Calculated properties

Within DFT-PBEsol, Ti6GaAl5 [C2/m] is found to have a bulk modulus K of 122 GPa. CdZnPbO4 [No. 51] was studied in MACE-MPA-0+D3(BJ) (machine-learned potential), where its bulk modulus K equals 122 GPa. ordered Pt5InAs0.5P0.5 [No. 47] was studied in PET-OMat-S (machine-learned potential), where its bulk modulus K equals 190 GPa. Li6Cl4IBr [No. 65] was studied in PBEsol+D3(BJ), where its bulk modulus K equals 34 GPa. Ga2TeS [P-6m2] was studied in PBE+D3(BJ), where its bulk modulus K equals 31 GPa. ordered Ga0.5Al0.5Sb0.5As0.5 [No. 24] was studied in DFT (LDA), where its bulk modulus K equals 64 GPa. Within MACE-MPA-0 (machine-learned potential), ordered Ta0.5Nb0.5P [No. 25] is found to have a bulk modulus K of 211 GPa. CdMg2ZnO4 [Amm2] was studied in DFT-PBEsol, where its bulk modulus K equals 112 GPa. Within DFT-PBE, diamond-cubic germanium is found to have a bulk modulus K of 54 GPa. Experiment gives it a bulk modulus of 76 GPa (isotropic aggregate from single-crystal data). GaAlNP [Pmm2] was studied in DFT-PBEsol, where its bulk modulus K equals 121 GPa. ScBS3 [No. 119] was studied in MACE-MPA-0 (machine-learned potential), where its bulk modulus K equals 92 GPa. Within EAM (force field), Ti2TaW3 [No. 156] is found to have a bulk modulus K of 184 GPa.